At the HSE06 level, Ga$_{4}$PdSc$_{5}$ (P4/mmm) shows a density of states within about 0.2 eV of the Fermi level of 0.299 states/eV per atom.
According to r2SCAN+rVV10, ZrNi5B2 (Immm) has a density of states within about 0.2 eV of the Fermi level of 0.411 states/eV per atom.
According to HISS+SOC, a (100) slab of PtRh$_{2}$Ru (I4/mmm) (thickness t = 7.6 Å) has a density of states within about 0.2 eV of the Fermi level of 0.877 states/eV per atom.
According to LDA, the (010) surface of V3B4 (Immm) (7.5 Å film) has a density of states within about 0.2 eV of the Fermi level of 0.714 states/eV per atom.
According to HISS, Mg3ZnAl (C2/m) has a density of states within about 0.2 eV of the Fermi level of 0.269 states/eV per atom.
According to HISS, Sn$_{2}$CuPdLa (P4/nmm) has a density of states within about 0.2 eV of the Fermi level of 0.322 states/eV per atom.
At the PBEsol level, the (110) surface of Hf2TaIr (P4/mmm) (4.6 Å film) shows a density of states within about 0.2 eV of the Fermi level of 0.870 states/eV per atom.
According to PBEsol, a (101) slab of Co$_{2}$MoTi$_{3}$ (P4/mmm) (thickness t = 11.4 Å) has a density of states within about 0.2 eV of the Fermi level of 1.068 states/eV per atom.
At the PBEsol level, a (110) slab of InAu$_{2}$Mg$_{3}$ (Pmc2$_{1}$) (thickness t = 4.0 Å) (remark: doubtful) shows a density of states within about 0.2 eV of the Fermi level of 0.481 states/eV per atom.
According to PBEsol+SOC, the (111) surface of HoIn3 (Pm-3m) (5.3 Å film) has a density of states within about 0.2 eV of the Fermi level of 1.326 states/eV per atom, a largest spin moment on one atom of 3.322 μB and a largest orbital moment on one atom, in size of 3.400 μB.
At the PBEsol level, a (001) slab of ordered In$_{0.6}$Ga$_{0.4}$Te (I4/mmm) (thickness t = 15.0 Å) shows a density of states within about 0.2 eV of the Fermi level of 0.449 states/eV per atom.
At the PBEsol level, a (001) slab of NiIrO$_{4}$ (P2/c) (thickness t = 5.0 Å) shows a density of states within about 0.2 eV of the Fermi level of 0.566 states/eV per atom and a largest spin moment on one atom of 0.000 μB.
According to r²SCAN, the (0001) surface of PtPd3Cu3 (R-3) (8.7 Å film) has a density of states within about 0.2 eV of the Fermi level of 0.985 states/eV per atom.
According to r²SCAN, the (10-10) surface of Ti6SnSb2 (P-62m) (18.6 Å film) has a density of states within about 0.2 eV of the Fermi level of 0.861 states/eV per atom.
According to LDA, the (110) surface of MgScZr2 (P4mm) (11.1 Å film) has a density of states within about 0.2 eV of the Fermi level of 1.580 states/eV per atom.
According to HSE06, a (100) slab of AlGaHf (P4/nmm) (thickness t = 9.6 Å) has a density of states within about 0.2 eV of the Fermi level of 0.453 states/eV per atom.
At the HSE06 level, a (010) slab of CuRh$_{5}$Y$_{6}$ (Cmmm) (thickness t = 14.3 Å) shows a density of states within about 0.2 eV of the Fermi level of 0.520 states/eV per atom.
At the v2-sregTM level, NiRuY$_{2}$ (P4/mmm) (remark: doubtful) shows a density of states within about 0.2 eV of the Fermi level of 0.468 states/eV per atom and a mean Fermi velocity of 4.243 10⁵ m/s.
According to PBEsol, a (100) slab of NiIrCaP$_{2}$ (I$\bar{4}$m2) (thickness t = 3.9 Å) has a density of states within about 0.2 eV of the Fermi level of 0.703 states/eV per atom.
At the r²SCAN level, a (010) slab of WSb$_{2}$S (C2/m) (thickness t = 7.9 Å) shows a density of states within about 0.2 eV of the Fermi level of 0.508 states/eV per atom.
According to PBEsol, Al$_{6}$Cu$_{2}$CoRh (P3m1) has a density of states within about 0.2 eV of the Fermi level of 0.316 states/eV per atom, a shear modulus (Hill average) of 79.50 GPa, a Young's modulus (Hill average) of 198.4 GPa, an elastic constant C11 of 237.2 GPa, an elastic constant C12 of 91.70 GPa and an elastic constant C13 of 63.35 GPa.
According to LDA, a (100) slab of Mo$_{8}$V$_{3}$ (C2/m) (thickness t = 4.7 Å) has a density of states within about 0.2 eV of the Fermi level of 1.077 states/eV per atom.
At the HSE06 level, the (010) surface of Pt3S4Te2 (C2/m) (11.3 Å film) shows a density of states within about 0.2 eV of the Fermi level of 0.239 states/eV per atom.
At the r2SCAN+SOC level, Y3PdAg2 (P4/mmm) shows a density of states within about 0.2 eV of the Fermi level of 0.673 states/eV per atom.